Simulation summary

crystal	case	theory	remark	result
the reaction SiBr* + H* → HBr* + Si* on Si-terminated Mo5Si3(110)	-	harmonic transition-state theory on r2SCAN+rVV10//rev-vdW-DF2	the same calculation in rev-vdW-DF2 missed its lab check on barriers	log10 of the forward rate constant in s⁻¹ (200 °C, per site at unit coverages) -8.8; log10 of the forward rate constant in s⁻¹ (300 °C, per site at unit coverages) -4.9; log10 of the forward rate constant in s⁻¹ (400 °C, per site at unit coverages) -2.2; log10 of the backward rate constant in s⁻¹ (300 °C, per site at unit coverages) 10.4
reaction Ru(dmpd)2* + H* → Ru(dmpd)* + Hdmpd* on Ru(10-11)	Hdmpd: 2,4-dimethyl-1,3-pentadiene, dmpd: 2,4-dimethylpentadienyl	harmonic transition-state theory on RPBE//rev-vdW-DF2	the path may rise further; a lower path, on which other bonds change too, may exist; only an estimate, as no saddle converged	log10 of the forward rate constant in s⁻¹ (200 °C, per site at unit coverages) 7.2; log10 of the forward rate constant in s⁻¹ (300 °C, per site at unit coverages) 8.1; log10 of the forward rate constant in s⁻¹ (400 °C, per site at unit coverages) 8.8; log10 of the backward rate constant in s⁻¹ (300 °C, per site at unit coverages) -14.0
elementary step CCCH$_2$CH$_2$C(O)O* + * → CCCH$_2$CHC(O)O* + H* on Ir(100)	-	harmonic transition-state theory on r2SCAN+rVV10//rev-vdW-DF2	the same calculation in rev-vdW-DF2 missed its lab check on barriers	log10 of the forward rate constant in s⁻¹ (200 °C) 4.9; log10 of the forward rate constant in s⁻¹ (300 °C) 6.2; log10 of the forward rate constant in s⁻¹ (400 °C) 7.1; log10 of the backward rate constant in s⁻¹ (300 °C, per site at unit coverages) 4.3
elementary step PH$_2$* + * → PH* + H* on Pt(111)	-	harmonic transition-state theory on rev-vdW-DF2	this method missed its lab check on barriers	log10 of the forward rate constant in s⁻¹ (200 °C) 11.3; log10 of the forward rate constant in s⁻¹ (300 °C) 11.5; log10 of the forward rate constant in s⁻¹ (400 °C) 11.7; log10 of the backward rate constant in s⁻¹ (300 °C, per site at unit coverages) 4.9
reaction Ru(acac)2(CO)2* → Ru(acac)(CO)2* + acac* on Al-terminated RuAl(100) precovered with 11.2 H per nm²	1.61 nm² cell, acac: acetylacetonate	harmonic transition-state theory on r2SCAN+rVV10//rev-vdW-DF2	the same calculation in rev-vdW-DF2 missed its lab check on clean surfaces' barriers; the saddle is mainly another motion than the bond's breaking; may be too fast, as any rise to the separated fragments isn't counted	log10 of the forward rate constant in s⁻¹ (200 °C) 5.6; log10 of the forward rate constant in s⁻¹ (300 °C) 6.9; log10 of the forward rate constant in s⁻¹ (400 °C) 7.8
reaction Cu(Me-amd)* → Cu(CH3NC(CH3)NCH2)* + H* on Al-terminated θ-CuAl2(001) precovered with 2.2 Me-amd per nm²	1.83 nm² cell, Me-amd: N,N'-dimethylacetamidinate	harmonic transition-state theory on r2SCAN+rVV10//rev-vdW-DF2	the same calculation in rev-vdW-DF2 missed its lab check on clean surfaces' barriers; the surface itself rearranges; it may split as it lands; the layer has a lower arrangement that the search missed; the layer rearranges into a higher form than its reference, and a lower one may exist; may be too fast, as any rise to the separated fragments isn't counted	log10 of the forward rate constant in s⁻¹ (200 °C) -7.6; log10 of the forward rate constant in s⁻¹ (300 °C) -3.9; log10 of the forward rate constant in s⁻¹ (400 °C) -1.4
elementary step C$_2$H$_2$* + * → CHC* + H* on Rh(100)	-	harmonic transition-state theory on r2SCAN+rVV10//rev-vdW-DF2	the same calculation in rev-vdW-DF2 missed its lab check on barriers	log10 of the forward rate constant in s⁻¹ (200 °C) 6.7; log10 of the forward rate constant in s⁻¹ (300 °C) 7.9; log10 of the forward rate constant in s⁻¹ (400 °C) 8.7; log10 of the backward rate constant in s⁻¹ (300 °C, per site at unit coverages) 6.2; log10 of the reaction probability per collision from the gas (300 °C) 0.0
reaction Co(iPr-amd)2* → Co(CH3CH(CH3)NC(CH3)NC(CH3)CH3)(iPr-amd)* + H* on Co/Si-terminated CoSi(100) precovered with 10.2 H per nm²	1.56 nm² cell, iPr-amd: N,N'-diisopropylacetamidinate	harmonic transition-state theory on optB88-vdW//rev-vdW-DF2	the same calculation in rev-vdW-DF2 missed its lab check on clean surfaces' barriers; close to its periodic image, so may depend on the cell's size; the barrier may be far too high, as the path may not begin at the reactant's lowest pose; may be too fast, as any rise to the separated fragments isn't counted	log10 of the forward rate constant in s⁻¹ (200 °C) 5.2; log10 of the forward rate constant in s⁻¹ (300 °C) 6.5; log10 of the forward rate constant in s⁻¹ (400 °C) 7.5
the reaction Mo(CH2CHCH2)Cp(CO)2* + O* → Mo(CH2CCH2)Cp(CO)2* + OH* on Mo(321)	-	harmonic transition-state theory on optB88-vdW//rev-vdW-DF2	the same calculation in rev-vdW-DF2 missed its lab check on barriers; an adsorbate's ring lies on the surface, and has nearly left its metal; the barrier may be far too high, as the path may not begin at the reactant's lowest pose; only an estimate, as no saddle converged	log10 of the forward rate constant in s⁻¹ (200 °C, per site at unit coverages) -3.6; log10 of the forward rate constant in s⁻¹ (300 °C, per site at unit coverages) -0.5; log10 of the forward rate constant in s⁻¹ (400 °C, per site at unit coverages) 1.7
the reaction SiBrI3* → SiBrI2* + I* on Si-terminated ZrSi2(021) (axes c < a < b)	-	harmonic transition-state theory on RPBE//rev-vdW-DF2	an adsorbed state has a lower form, perhaps behind a barrier; no saddle, as the path falls straight to the products; the reactant is unbound in this method, so this means little	log10 of the forward rate constant in s⁻¹ (200 °C) 13.0; log10 of the forward rate constant in s⁻¹ (300 °C) 13.1; log10 of the forward rate constant in s⁻¹ (400 °C) 13.1
the reaction Ni(CH2CHCH2)2* → Ni(CH2CHCH2)(CH2CHCH)* + H* on Al/Ni-terminated NiAl(110) precovered with 12.8 Al per nm²	0.94 nm² cell	harmonic transition-state theory on optB88-vdW//rev-vdW-DF2	the same calculation in rev-vdW-DF2 missed its lab check on clean surfaces' barriers; the surface itself rearranges; may be too fast, as any rise to the separated fragments isn't counted	log10 of the forward rate constant in s⁻¹ (200 °C) 4.1; log10 of the forward rate constant in s⁻¹ (300 °C) 5.6; log10 of the forward rate constant in s⁻¹ (400 °C) 6.7; log10 of the reaction probability per collision from the gas (300 °C) 0.0
surface reaction cyclo[CH(CH$_3$)CH$_2$CH$_2$CH$_2$CH$_2$](ads) → cyclo[C(CH$_3$)CH$_2$CH$_2$CH$_2$CH$_2$](ads) + H(ads) on HfN(100) with mixed Hf/N termination	-	harmonic transition-state theory on RPBE//rev-vdW-DF2	the reactant is unbound in this method, so this means little	log10 of the forward rate constant in s⁻¹ (200 °C) -7.5; log10 of the forward rate constant in s⁻¹ (300 °C) -4.1; log10 of the forward rate constant in s⁻¹ (400 °C) -1.8
SiCl$_4$* → SiCl$_3$* + Cl* step on Si-terminated CoSi$_2$(111) at an N,N'-diisopropylacetamidinate (iPr-amd) precoverage of 1.3 nm⁻²	1.49 nm² cell, iPr-amd: N,N'-diisopropylacetamidinate	harmonic transition-state theory on r2SCAN+rVV10//rev-vdW-DF2	the same calculation in rev-vdW-DF2 missed its lab check on clean surfaces' barriers; the saddle is mainly another motion than the bond's breaking; may be too fast, as any rise to the separated fragments isn't counted	log10 of the forward rate constant in s⁻¹ (200 °C) 1.7; log10 of the forward rate constant in s⁻¹ (300 °C) 3.6; log10 of the forward rate constant in s⁻¹ (400 °C) 4.9; log10 of the reaction probability per collision from the gas (300 °C, if the layer doesn't block it) -8.5
the reaction Al(CH3CH(CH2)CH3)2(Cp)* → Al(CH3CH(CH2)CH3)(Cp)* + CH3CH(CH2)CH3* on Al-terminated D023-ZrAl3(110)	-	harmonic transition-state theory on rev-vdW-DF2	this method missed its lab check on barriers	log10 of the forward rate constant in s⁻¹ (200 °C) 11.2; log10 of the forward rate constant in s⁻¹ (300 °C) 11.4; log10 of the forward rate constant in s⁻¹ (400 °C) 11.6; log10 of the backward rate constant in s⁻¹ (300 °C, per site at unit coverages) 6.8; log10 of the reaction probability per collision from the gas (300 °C) 0.0
Ti(CH$_3$)Cl$_3$* → TiCl$_3$* + CH$_3$* on C54-TiSi$_2$(111) (Si-terminated) with 17.6 H/nm² preadsorbed	1.36 nm² of surface per periodic cell	harmonic transition-state theory on RPBE//rev-vdW-DF2	the surface itself rearranges; the layer rearranges into a higher form than its reference, and a lower one may exist; it may split as it lands; the layer has a lower arrangement that the search missed; the barrier may be far too high, as the path may not begin at the reactant's lowest pose; the search may have missed a lower arrangement of the layer; may include a further rebuilding of the surface; only an estimate, as no saddle converged; may be too fast, as any rise to the separated fragments isn't counted; the reactant is unbound in this method, so this means little	log10 of the forward rate constant in s⁻¹ (200 °C) 7.1; log10 of the forward rate constant in s⁻¹ (300 °C) 8.2; log10 of the forward rate constant in s⁻¹ (400 °C) 8.9
the reaction SiH2Cl2* → SiHCl2* + H* on Si-terminated TaSi2(10-12) precovered with 15.7 F per nm²	1.53 nm² cell	harmonic transition-state theory on optB88-vdW//rev-vdW-DF2	the same calculation in rev-vdW-DF2 missed its lab check on clean surfaces' barriers; the surface itself rearranges; the layer rearranges into a lower form than its reference; it may split as it lands; the layer has a lower arrangement that the search missed; counts from the reactant's rearranged layer; the search may have missed a lower arrangement of the layer; may include a further rebuilding of the surface	log10 of the forward rate constant in s⁻¹ (200 °C) -6.7; log10 of the forward rate constant in s⁻¹ (300 °C) -3.4; log10 of the forward rate constant in s⁻¹ (400 °C) -1.2